Calculated properties

Formula	System	Method	Remark	Result
OH-terminated amorphous SiO2 (4.1 OH nm⁻²)	reaction O-H* + WCl5 → O-WCl4* + HCl at a full inhibitor layer of bis(dimethylamino)dimethylsilane (bound by SiMe2(NMe2)2 + H* → SiC4H12N* + C2H7N; 2.1 per nm²), less one molecule per cell,, 1.45 nm² supercell, gas pressure 10 Pa	transition-state theory on rev-vdW-DF2//r2SCAN+rVV10	not checked against measurements; one patch of a glass that a learned potential made; the reference layer relaxed to a lower form; the slab has a lower form; with estimated vibrations	Arrhenius activation energy of the surface reaction starting from the adsorbed state at 400 °C 1.04 eV; log10 k_fwd (k_fwd in s⁻¹, adsorbed reactant) at 400 °C 5.4; decadic logarithm of the reverse reaction rate constant, k in s⁻¹, at 400 °C 9.3; log10 of the reactive uptake coefficient at 400 °C -6.5
clean W(110) surface	reaction ZrCp(NMe2)3 → C11H22N3Zr* + H* (by C-H scission; ZrCp(NMe2)3 = (cyclopentadienyl)tris(dimethylamido)zirconium) at a full inhibitor layer of aniline (bound by aniline → C6H6N* + ½ H2; 2.0 per nm²), less one molecule per cell,, 1.48 nm² supercell, gas pressure 10 Pa	transition-state theory on rev-vdW-DF2//r2SCAN+rVV10	not checked against measurements; with estimated vibrations	Arrhenius activation energy of the surface reaction starting from the adsorbed state at 250 °C 0.26 eV; log10 k_fwd (k_fwd in s⁻¹, adsorbed reactant) at 250 °C 10.6; decadic logarithm of the reverse reaction rate constant, k in s⁻¹, at 250 °C 1.8; log10 of the reactive uptake coefficient at 250 °C -0.9
a-Si3N4 with an areal density of 4.3 per nm² for NH2 and 4.3 per nm² for NH	reaction N-H* + HfCp(NMe2)3 → N-Hf(C5H5)(NMe2)2* + HNMe2 (HfCp(NMe2)3 = (cyclopentadienyl)tris(dimethylamido)hafnium) at a full inhibitor layer of benzotriazole (bound by benzotriazole + NH2* → C6H4N3* + NH3; 3.4 per nm²), less one molecule per cell,, 1.16 nm² supercell, gas pressure 10 Pa	transition-state theory on HSE06-D3(BJ)//r2SCAN+rVV10	not checked against measurements; its edge-sharing tetrahedra may be unusually reactive; one patch of a glass that a learned potential made; the slab has a lower form; with estimated vibrations	Arrhenius activation energy of the surface reaction starting from the adsorbed state at 250 °C 1.68 eV; log10 k_fwd (k_fwd in s⁻¹, adsorbed reactant) at 250 °C -7.2; decadic logarithm of the reverse reaction rate constant, k in s⁻¹, at 250 °C 10.1; log10 of the reactive uptake coefficient at 250 °C -17.7
clean Ru(0001) surface	reaction RuO4 → RuO3* + O* at a full inhibitor layer of N,N-dimethylaniline (bound by PhNMe2 → C8H10N* + ½ H2; 1.9 per nm²), 1.57 nm² supercell, gas pressure 10 Pa	transition-state theory on r2SCAN+rVV10	not checked against measurements; from a constrained structure, not a true saddle; other bonds change too; the inhibitors move aside, over an unknown barrier; with estimated vibrations	Arrhenius activation energy of the surface reaction starting from the adsorbed state at 250 °C 0.07 eV; log10 of the attempt frequency for reaction from the adsorbed state in s⁻¹ at 250 °C 13.2; log10 k_fwd (k_fwd in s⁻¹, adsorbed reactant) at 250 °C 12.5; decadic logarithm of the reverse reaction rate constant, k in s⁻¹, at 250 °C -1.2; log10 of the reactive uptake coefficient at 250 °C 0.0
amorphous Al2O3 with 7.2 OH per nm²	reaction O-H* + Mo(NtBu)2(NMe2)2 → O-Mo(NtBu)2(NMe2)* + HNMe2 (Mo(NtBu)2(NMe2)2 = bis(tert-butylimido)bis(dimethylamido)molybdenum) at a full inhibitor layer of bis(dimethylamino)dimethylsilane (bound by SiMe2(NMe2)2 + H* → SiC4H12N* + C2H7N; 1.8 per nm²), 1.11 nm² cell, gas at 10 Pa	transition-state theory on rev-vdW-DF2//r2SCAN+rVV10	not checked against measurements; an unconfirmed saddle; crowded by its periodic images; one patch of a glass that a learned potential made; the slab has a lower form; with estimated vibrations	Arrhenius activation energy of the surface reaction starting from the adsorbed state at 250 °C 1.29 eV; log10 k_fwd (k_fwd in s⁻¹, adsorbed reactant) at 250 °C -3.0